Simulation summary

Stillinger-Weber (force field) predicts that Cd3Zn2S3Se2 [R3m] has a bulk modulus B of 67 GPa.
PW91 gives the delta-SnAu (11-20) surface (d_slab = 4.3 Å) (remark: doubtful: it includes the strain energy of another functional's geometry) a surface energy σ of 0.5 J m-2.